{"compound": "thermal ALD of Al3Ti on Al-terminated Al3Ti(110) using Ti(CH3CH(CH3)O)4 followed by Al(C2H5)3", "system": "doses: 10 Pa for 2 s then 100 Pa for 10 s, with 5 s purges", "method": "a mean-field microkinetic model on r²SCAN+rVV10//rev-vdW-DF2 (worse than guessing on published processes)", "remark": "this model missed its lab check; the model has no sink for the precursor's carbon, so any that stays limits growth; saturation is unsure, as dense layers rebuild the surface; no growth of Al3Ti, with solid TiC favoured; that may be false, as this functional puts deposition too far uphill", "net Al growth per cycle at 200 °C [atoms/nm²]": 0.00, "net Ti growth per cycle at 200 °C [atoms/nm²]": 0.00}
{"compound": "thermal ALD of NiAl on Al/Ni-terminated NiAl(110) using NiCl2 and then Al(C2H5)3", "system": "doses: 10 Pa for 2 s then 100 Pa for 10 s, with 5 s purges", "method": "a mean-field microkinetic model on r²SCAN+rVV10//rev-vdW-DF2 (worse than guessing on published processes)", "remark": "this model missed its lab check; growth from the precursor alone may be false; self-limited growth, off the film's composition, with solid C favoured", "net Al growth per cycle at 100 °C [atoms/nm²]": 0.00, "net Ni growth per cycle at 100 °C [atoms/nm²]": 7.1, "net Al growth per cycle at 200 °C [atoms/nm²]": 0.00, "net Ni growth per cycle at 200 °C [atoms/nm²]": 6.6, "net Al growth per cycle at 300 °C [atoms/nm²]": 0.63, "net Ni growth per cycle at 300 °C [atoms/nm²]": 6.6}
{"compound": "thermal ALD of Al3Sc on Al/Sc-terminated Al3Sc(111) from ScCp3, then Al(N(CH3)2)3, then H2", "system": "doses: 10 Pa for 2 s then 100 Pa for 10 s then 100 Pa for 10 s, with 5 s purges", "method": "a mean-field microkinetic model on r²SCAN+rVV10//rev-vdW-DF2 (worse than guessing on published processes)", "remark": "this model missed its lab check; the precursor already loosens a ligand as it lands; the model has no sink for the precursor's carbon, so any that stays limits growth; saturation is unsure, as dense layers rebuild the surface; no growth of Al3Sc, with solid AlN favoured; that may be false, as this functional puts deposition too far uphill", "net Al growth per cycle at 200 °C [atoms/nm²]": 0.00, "net Sc growth per cycle at 200 °C [atoms/nm²]": 0.00, "net Al growth per cycle at 300 °C [atoms/nm²]": 0.00, "net Sc growth per cycle at 300 °C [atoms/nm²]": 0.00}
{"compound": "TiAl thermal ALD (TiI4 → Al(C2H5)3) on Al-terminated gamma-TiAl(110)", "system": "doses: 10 Pa for 2 s then 100 Pa for 10 s, with 5 s purges", "method": "a mean-field microkinetic model on r²SCAN+rVV10//rev-vdW-DF2 (worse than guessing on published processes)", "remark": "this model missed its lab check; saturation is unsure, as dense layers rebuild the surface; the slab's lower magnetic state isn't used; no growth of TiAl, with solid C favoured; that may be false, as this functional puts deposition too far uphill; the co-reactant alone keeps depositing its own metal; not yet steady", "net Al growth per cycle at 400 °C [atoms/nm²]": 0.24, "net Ti growth per cycle at 400 °C [atoms/nm²]": 0.022}
{"compound": "thermal ALD of RhAl on Al/Rh-terminated RhAl(110) from Rh(Me-amd)(CO)2, then AlH3(N(CH3)3)", "system": "doses: 10 Pa for 2 s then 100 Pa for 10 s, with 5 s purges, Me-amd: N,N'-dimethylacetamidinate", "method": "a mean-field microkinetic model on RPBE//rev-vdW-DF2 (worse than guessing on published processes)", "remark": "this model missed its lab check; growth from the precursor alone may be false; the precursor already loosens a ligand as it lands; the model has no sink for the precursor's carbon, so any that stays limits growth; unlimited, CVD-like growth from an endless supply of gas, off the film's composition, with solid C favoured; the co-reactant alone keeps depositing its own metal", "net Al growth per cycle at 400 °C [atoms/nm²]": 1.1e+07, "net Rh growth per cycle at 400 °C [atoms/nm²]": 270}
{"compound": "thermal ALD of CuAl2 on Al-terminated θ-CuAl2(001) from [Cu(Me-amd)]2, then AlCl3, then H2", "system": "doses: 10 Pa for 2 s then 100 Pa for 10 s then 100 Pa for 10 s, with 5 s purges, Me-amd: N,N'-dimethylacetamidinate", "method": "a mean-field microkinetic model on rev-vdW-DF2 (worse than guessing on published processes)", "remark": "this model missed its lab check; growth from the precursor alone may be false; the precursor already loosens a ligand as it lands; the model has no sink for the precursor's carbon, so any that stays limits growth; saturation is unsure, as dense layers rebuild the surface; no growth of CuAl2, with solid C favoured; that may be false, as this functional puts deposition too far uphill; not yet steady", "net Al growth per cycle at 200 °C [atoms/nm²]": -0.042, "net Cu growth per cycle at 200 °C [atoms/nm²]": 0.00}
{"compound": "thermal AB-cycle ALD of RuAl (A = Ru(CO)5, B = Al(C2H5)3) on Al-terminated RuAl(100)", "system": "doses: 10 Pa for 2 s then 100 Pa for 10 s, with 5 s purges", "method": "a mean-field microkinetic model on r²SCAN+rVV10//rev-vdW-DF2 (worse than guessing on published processes)", "remark": "this model missed its lab check; growth from the precursor alone may be false; the model has no sink for the precursor's carbon, so any that stays limits growth; no growth of RuAl, with solid C favoured; that may be false, as this functional puts deposition too far uphill", "net Al growth per cycle at 100 °C [atoms/nm²]": 0.00, "net Ru growth per cycle at 100 °C [atoms/nm²]": 0.00}
{"compound": "thermal ALD of IrAl on Al/Ir-terminated IrAl(110) from Ir(EtCp)(cod), then Al(CH3)3", "system": "doses: 10 Pa for 2 s then 100 Pa for 10 s, with 5 s purges, cod: 1,5-cyclooctadiene", "method": "a mean-field microkinetic model on rev-vdW-DF2 (worse than guessing on published processes)", "remark": "this model missed its lab check; the model has no sink for the precursor's carbon, so any that stays limits growth; the cycles deposit an excess of the co-reactant's metal, with solid C favoured; the co-reactant alone keeps depositing its own metal", "net Al growth per cycle at 300 °C [atoms/nm²]": 1.1, "net Ir growth per cycle at 300 °C [atoms/nm²]": 0.00}
{"compound": "three-pulse thermal ALD process for Al3Ta with Ta(CH3O)5 first, Al(CH3)2Cl second and H2 third on Al-terminated Al3Ta(110)", "system": "doses: 10 Pa for 2 s then 100 Pa for 10 s then 100 Pa for 10 s, with 5 s purges", "method": "a mean-field microkinetic model on rev-vdW-DF2 (worse than guessing on published processes)", "remark": "this model missed its lab check; the model has no sink for the precursor's carbon, so any that stays limits growth; saturation is unsure, as dense layers rebuild the surface; self-limited growth, off the film's composition, with solid C favoured", "net Al growth per cycle at 300 °C [atoms/nm²]": 0.16, "net Ta growth per cycle at 300 °C [atoms/nm²]": 0.27}
{"compound": "thermally activated (plasma-free) ALD of CoAl on CoAl(110) exposing both Al and Co, exposures in the order Co(CH2CHCH2)(CO)3, Al(CH3)2Cl, H2", "system": "doses: 10 Pa for 2 s then 100 Pa for 10 s then 100 Pa for 10 s, with 5 s purges", "method": "a mean-field microkinetic model on r²SCAN+rVV10//rev-vdW-DF2 (worse than guessing on published processes)", "remark": "this model missed its lab check; growth from the precursor alone may be false; the model has no sink for the precursor's carbon, so any that stays limits growth; the slab's lower magnetic state isn't used; self-limited growth", "net Al growth per cycle at 200 °C [atoms/nm²]": 1.6, "net Co growth per cycle at 200 °C [atoms/nm²]": 1.6}